DFT results

Cu–Re bimetal interface; r2SCAN; interface energy 1.16 J/m2; ideal work of separation 3.17 J/m2
TiN/BeTe(110) Schottky contact; r2SCAN; interface energy per unit area 1.51 J/m2
Ru/BeTe(110) Schottky contact; r2SCAN; interface energy per unit area 1.76 J/m2
AuGa2/BeTe(110) Schottky contact; r2SCAN; interface energy per unit area 1.06 J/m2
Lu/BP(001) Schottky contact; r2SCAN; interface energy per unit area -0.769 J/m2
Cu on BAs(110); r2SCAN; interface energy per unit area 1.46 J/m2
MoSi2/Si(001) Schottky contact; r2SCAN; interface energy per unit area 1.71 J/m2
Ru on InP(001); r2SCAN; interface energy per unit area 0.393 J/m2
Ni2Si/InAlP2(110) Schottky contact; r2SCAN; interface energy per unit area 1.34 J/m2
Gd on InAs(110); r2SCAN; interface energy per unit area -3.72 J/m2
Re on In2AsP(110); r2SCAN; interface energy per unit area 1.20 J/m2
Tb/In2AsP(001) Schottky contact; r2SCAN; interface energy per unit area -3.70 J/m2
ZrGe2 on InAs(110); r2SCAN; interface energy per unit area 0.180 J/m2
RhSi/Ga2AsSb(001) Schottky contact; r2SCAN; interface energy per unit area 0.938 J/m2
Al/SiGe(001) Schottky contact; r2SCAN; interface energy per unit area 0.924 J/m2
Y3Si5 on Ge(111); r2SCAN; interface energy per unit area -0.384 J/m2
Hf on InAs(001); r2SCAN; interface energy per unit area -0.605 J/m2
Ti5Ge3/ZnTe(110) Schottky contact; r2SCAN; interface energy per unit area 0.865 J/m2
TiAl/InGaAs2(110) Schottky contact; r2SCAN; interface energy per unit area 0.357 J/m2
Sc/Ge(111) Schottky contact; r2SCAN; interface energy per unit area -3.54 J/m2
Pb on Si(111); r2SCAN; interface energy per unit area 0.622 J/m2
Na/BeTe(001) Schottky contact; r2SCAN; interface energy per unit area -1.80 J/m2
NiSb/ZnS(110) Schottky contact; r2SCAN; interface energy per unit area 1.11 J/m2
In/SiGe(110) Schottky contact; r2SCAN; interface energy per unit area 0.480 J/m2